First-principles data

We ran HSE06 on Ba2SnGe (Amm2) and found that its bulk modulus B_0 is 31 GPa.